Ba8Sb4OH2 (I4/mmm, No. 139), neutral vacancy on the barium sublattice (next to 4 H), 30-atom simulation cell by LAK (remark: doubtful: the moment doesn't fit the electron count, so bands are partly filled on this k-mesh) -> computed widest gap near the Fermi level 0.591 eV, computed gap between filled and empty levels 0.000 eV
SiBiTe3, sheet by hybrid DFT (HSE06) -> electron affinity 3.71 eV
CrMo3WC5 (Amm2, No. 38), cobalt on the chromium site, 1 in every 5 substituted by hybrid DFT (HSE06) -> density of states within about 0.4 eV of the Fermi level 0.178 states/eV per atom
fluorite-type CoSi2, platinum on the silicon site, 1 in every 16 substituted by hybrid DFT (HSE06) -> density of states within about 0.4 eV of the Fermi level 0.262 states/eV per atom